{"formula": "non-crystalline SiO2 carrying 4.1 OH per nm² of surface", "case": "O atom (in a molecule with no bond to the surface; bonded to P; accepting 2 H bonds from O) of intact adsorbed BuPO3H2, coverage 0.69 per nm²", "xc": "r2SCAN ΔSCF on r2SCAN+rVV10 geometries", "remark": "its lab check passed, but had no case like this; one small patch, and a learned potential made the glass; the surface is metastable, as it has a lower form", "O 1s core-level binding energy (CLBE, from the surface's pre-adsorption vacuum level, aligned to one measured peak) [eV]": 537.17, "ΔEB(O 1s) relative to the substrate line [eV]": -1.03, "initial-state O 1s chemical shift referenced to the substrate signal [eV]": -0.89, "relaxation contribution to the O 1s chemical shift with respect to the substrate peak [eV]": -0.14}